Calculated properties

formula; symmetry; functional; elastic stiffness constant C33 [GPa]; elastic stiffness constant C44 [GPa]; Poisson's ratio (Hill); longitudinal acoustic velocity (polycrystalline average) [km/s]; S-wave velocity of the polycrystalline material [km/s]; θ_D^el [K]
tetragonal In1 S3 Y4; I4/mmm; HSEsol; 213.7; 34.86; 0.243; 5.449; 3.173; 370.5